{"formula": "trigonal SnPb3C2Ge2", "sg": "P3m1", "xc": "PET-OMAD-S (machine-learned potential)", "formation energy from the elements [eV per atom]": 0.9}
{"formula": "A15 V3Co", "xc": "TPSS", "remark": "doubtful: it includes the strain energy of another functional's geometry", "formation energy from the elements [eV per atom]": -0.2}
{"formula": "orthorhombic ordered Hf0.25Zr0.75Se2", "sg": "Amm2", "xc": "PBE", "formation energy from the elements [eV per atom]": -1.1}
{"formula": "wurtzite SiC", "xc": "AM05", "formation energy from the elements [eV per atom]": -0.3, "lab value": "SiC (β, cubic, F-43m): formation enthalpy = -65.3 kJ/mol (298 K)"}
{"formula": "monoclinic Pt3NiSi4", "sg": "Pm", "xc": "PET-OMat-S (machine-learned potential)", "formation energy from the elements [eV per atom]": -0.6}
{"formula": "trigonal Lu2MnGeTe5", "sg": "P3m1", "xc": "PBEsol", "remark": "doubtful: it includes the strain energy of another functional's geometry", "formation energy from the elements [eV per atom]": -0.7}
{"formula": "hexagonal AuAgSn2In2", "sg": "P-6m2", "xc": "PET-OMat-S (machine-learned potential)", "formation energy from the elements [eV per atom]": 0.0}
{"formula": "Ge2Sb2SeTe4", "sg": "Cm", "xc": "MACE-MPA-0 (machine-learned potential)", "formation energy from the elements [eV per atom]": -0.1}